Computed values

Within PBEsol on r²SCAN geometries, a PKA on the B sublattice of BN (space group F-43m) (E_PKA = 35.7 eV, one run, T = 0 K, 184 atoms, CN = 4 (N), initial velocity ≈3° off [100] and 53° off the PKA→bonded neighbor vector, impact parameter b = 0.2 Å to B 3.6 Å ahead) (remark: not checked against measurements) is found to have a highest potential energy of any trajectory frame, referenced to the ideal crystal of 26.72 eV. A recoiling Se atom in WSe2 (2H polytype, bonded to 3 W, 150-atom cell at 0 K, at r2SCAN+rVV10's lattice, kicked about 3° off the line of one of its bonds, away from that neighbour, 98° from pointing at a bonded neighbour, 133° from the c axis, on a line that passes 2.3 Å from the Se atom 3.0 Å ahead, one trajectory after a recoil of 10.9 eV) was studied in PBEsol on r²SCAN geometries (remark: not checked against measurements), where its highest potential energy of any trajectory frame, referenced to the ideal crystal equals 8.81 eV. A PKA on the Ga sublattice of GaSb (space group F-43m) (E_PKA = 8.29 eV, one run, T = 0 K, 144 atoms, CN = 4 (Sb), initial velocity ≈3° off [110] and 38° off the PKA→bonded neighbor vector, impact parameter b = 0.2 Å to Ga 4.3 Å ahead) was studied in PBEsol on r²SCAN geometries (remark: not checked against measurements), where its highest potential energy of any trajectory frame, referenced to the ideal crystal equals 6.11 eV. Within r2SCAN, a PKA on the Al sublattice of AlSb (space group F-43m) (one simulation of a primary knock-on atom with 4 bonds to antimony, 0 K cell of 144 atoms, launched with 13.1 eV roughly 3° off [111] and 3° from head-on toward a bonded neighbor, launch line passing 0.1 Å from the antimony atom 2.7 Å ahead) (remark: not checked against measurements) is found to have a highest potential energy of any trajectory frame, referenced to the ideal crystal of 11.21 eV. A PKA on the O sublattice of InGaZnO4 (Ga/Zn-ordered layered cell with b shortest and c longest, coordinated by 2 Ga and 2 Zn, 182-atom cell, 0 K, kick direction [0.54 1 0.46], 52° off the closest bond direction, missing the In atom 4.6 Å downrange by 1.1 Å, one MD trajectory at 14.3 eV recoil energy) was studied in r²SCAN molecular dynamics (remark: may be off, as a trajectory didn't conserve energy well; may depend on the k-points and the cell's size), where its PE at 312.66 fs, referenced to the perfect lattice equals 8.87 eV. A PKA on the Si sublattice of SiO2 (α-quartz lattice, CN = 4 (O), N_atoms = 180, T = 0 K, angle of recoil to [11-20] ≈ 3°, to an outward bond vector = 56°, impact parameter b = 0.3 Å for Si at 4.9 Å along the recoil direction, E_PKA = 35.7 eV, single run) was studied in r²SCAN molecular dynamics, where its PE at 3.59 fs, referenced to the perfect lattice equals 4.52 eV, its PE at 5.06 fs, referenced to the perfect lattice equals 6.54 eV, its PE at 7.37 fs, referenced to the perfect lattice equals 8.33 eV, its PE at 11.52 fs, referenced to the perfect lattice equals 11.73 eV, its PE at 16.96 fs, referenced to the perfect lattice equals 16.84 eV and its PE at 24.45 fs, referenced to the perfect lattice equals 20.93 eV. A PKA on the Te sublattice of Sb2Te3 (tetradymite-type (R-3m), 3-fold Sb coordination of the PKA, 140 atoms, 0 K, r2SCAN+rVV10 lattice constants, PKA launched ~3° from the reversed direction of one bond, 86° from the nearest PKA→neighbour bond vector, polar angle 122° from c, passing 1.2 Å from the Te atom 3.7 Å along its path, one run with E_PKA = 11.9 eV) was studied in RPBE on r²SCAN geometries (remark: not checked against measurements), where its highest potential energy of any trajectory frame, referenced to the ideal crystal equals 8.92 eV. A PKA on the F sublattice of AlF3 (176-atom α-AlF3 supercell at 0 K, knock-on atom bonded to 2 Al, direction [0.7 0.3 -1 0.95], angle to nearest bond 28°, miss distance 0.8 Å at the F atom 5.0 Å ahead, single MD run after a 42.8 eV kick) was studied in HSE06 on r²SCAN geometries (remark: not checked against measurements), where its highest potential energy of any trajectory frame, referenced to the ideal crystal equals 27.99 eV.